Calculated properties

| crystal | space group | case | functional | remark | result |
|---|---|---|---|---|---|
| Ga2O4Sr | No. 14 | substitutional Mn impurity at the Ga site (MnGa), Wyckoff position 4e at (0.22, 0.56, 0.37) | r2SCAN with HSE06 band edges | further charges may be stable | E_ZPL (hole capture, initial charge 0) 2.55 eV; relaxation energy for hole capture in charge state 0 1.24 eV; mean phonon energy ħω for hole capture at q = 0 68 meV; S (Huang–Rhys, lower bound) for h⁺ capture at q = 0 18.4; classical energy barrier for hole capture by multiphonon emission at charge 0 0.35 eV; emission maximum assuming radiative hole capture by a center of charge 0 1.31 eV |
| O11Se2V2 | No. 15 | substitutional N impurity at the O site (N_{O}), Wyckoff position 8f (0.24, 0.15, 0.28) | r2SCAN with HSE06 band edges | - | unpaired-spin count for q = +3 0.00; unpaired-spin count for q = +2 1; unpaired-spin count for q = +1 0.00; unpaired-spin count for q = 0 1; unpaired-spin count for q = -1 0.00 |